Compound; Symmetry; Case; Theory; Result; experimental value
Mo16Se31; R3m; no spin; r2SCAN+rVV10; "calculated density 6.74 g cm⁻³; atomisation energy per atom 4.53 eV per atom"; -
LiRh2O4; P2/m; -; r2SCANh; formation energy per atom -1.17 eV per atom; -
LaBN2; R-3c; -; hybrid DFT (HSE06); net magnetic moment μ 0.00 μB/atom; -
RbKSn2O3; R-3m, no. 166; -; hybrid DFT (HSE06); theoretical Eg 1.83 eV; -
RhPt2Si6; Immm; -; DFT (r2SCAN); "calculated density 7.83 g cm⁻³; energy above the lowest-energy combination of other phases 39 meV per atom; atomisation energy per atom 5.47 eV per atom; N(EF) 0.15 per eV per atom"; -
PbLa3Sb4Se4S8; Pm, no. 6; (20-1) slab; r2SCAN+rVV10; surface energy per unit area 0.43 J/m2; -
Zn3Al4O9; R3m, no. 160; -; DD-r2SCANH with spin-orbit coupling; lowest direct band-to-band transition energy minus band gap in DD-r2SCANH 0.00 eV; -
NiB; P42/nmc; (110) surface, no spin; DFT (r2SCAN); work function 5.31 eV; -
Ti7WRu6; R-3, no. 148; -; DFT (r2SCAN); "rigidity modulus 108 GPa; Young's modulus E 278 GPa"; -
RbAlTe2; I4/mcm, no. 140; -; DFT (r2SCAN); average volume per atom 34.9 A^3/atom; -
Ag6VCl8; Fm-3m, no. 225; neutral Vac_Ag center, Ag-rich; r2SCAN+rVV10; defect formation energy -0.24 eV; -
TlCl3; C2/m; -; hybrid DFT (HSE06); theoretical Eg 3.31 eV; -
LiScTe2; R-3m, no. 166; -; r2SCAN+rVV10; "rigidity modulus 26 GPa; Young's modulus E 63 GPa"; -
Ba2PbO3; P2_13, no. 198; -; DFT (r2SCAN); net magnetic moment μ 0.00 μB/atom; -
CsBa2Au3; Cmcm, no. 63; (010) slab; DFT (r2SCAN); work function 1.39 eV; -
In4SiTe3Se; Pa-3, no. 205; -; r2SCAN+rVV10; formation energy per atom -0.38 eV per atom; -
BaLa2O4; R-3m, no. 166; -; hybrid DFT (HSE06); theoretical lowest direct bandgap 4.63 eV; -
magnesium orthotellurate; Pna2_1, no. 33; -; DFT (r2SCAN); "calculated density 4.45 g cm⁻³; energy above the lowest-energy combination of other phases 28 meV per atom; atomisation energy per atom 4.75 eV per atom"; Mg3TeO6 (R-3): density = 4.45 g/cm³ (single crystal, X-ray density, X-ray diffraction)
CsThAgPo3; Cmmm, no. 65; -; hybrid DFT (HSE06); theoretical Eg 1.48 eV; -
tetragonal double perovskite Sr2GaSbO6; -; -; HSEsol; "theoretical lowest direct bandgap 3.55 eV; calculated density 6.48 g cm⁻³; energy above the lowest-energy combination of other phases -16 meV per atom"; density = 6.22 g/cm³ (tetragonal)
NaInGeSe4; I222, no. 23; -; r2SCAN+rVV10; K0 21 GPa; -
GdAg7Mn7InF48; P1; -; r2SCAN+U; K0 31 GPa; -
Y4Ag2Sb; I-42d; (103) surface; r2SCAN+rVV10; surface energy per unit area 1.14 J/m2; -
Al3SbTe6; P-31c; (11-20) surface; DFT (r2SCAN); surface energy per unit area 0.17 J/m2; -